First-principles data

HSE06 run on diamond-cubic Ge (Fd-3m), Zn on Ge's site (remark: shallow levels aren't counted) finished: lowest-energy charge state throughout the bandgap = -2 e
HSE06 run on InGaZnO4 (P2/m), F on O's site next to Sn on In's site, an ordered alloy (remark: shallow levels aren't counted) finished: lowest-energy charge state throughout the bandgap = 2 e
HSE06 run on zinc-blende GaAs (F-43m, No. 216), nearest-neighbor Te(As)–Te(As) pair (remark: shallow levels aren't counted) finished: lowest-energy charge state throughout the bandgap = 2 e
HSE06 run on beta-Ga2O3 (C2/m, No. 12), nearest-neighbor Al(Ga)–Si(Ga) pair (remark: shallow levels aren't counted) finished: lowest-energy charge state throughout the bandgap = 1 e